Formula  Space group  Theory  Remark  Result
AuEuGe  P6̄m2, no. 187  optB86b-vdW+U  -  mean Fermi velocity ⟨vF⟩ 5.823 10⁵ m/s; spin polarization around the Fermi energy 10.39 %; largest local spin magnetic moment μ_spin 6.717 μ_B
Ga₂Mg  P6/mmm, no. 191  PBEsol  doubtful  mean Fermi velocity ⟨vF⟩ 12.04 10⁵ m/s
LaBa₃  Pmm2, no. 25  r2SCAN  doubtful  mean Fermi velocity ⟨vF⟩ 2.100 10⁵ m/s
InAg  P1̄, no. 2  r2SCAN  doubtful  mean Fermi velocity ⟨vF⟩ 10.11 10⁵ m/s
Ag2ZnSn  Cmmm  r2SCAN  doubtful  mean Fermi velocity ⟨vF⟩ 10.20 10⁵ m/s
IrAl3  P-3m1  PBEsol  doubtful  mean Fermi velocity ⟨vF⟩ 5.588 10⁵ m/s
Bi₂AsN  P4/mmm, no. 123  WC  doubtful  mean Fermi velocity ⟨vF⟩ 5.070 10⁵ m/s
GaY  Cmcm, no. 63  r2SCAN  doubtful  mean Fermi velocity ⟨vF⟩ 2.911 10⁵ m/s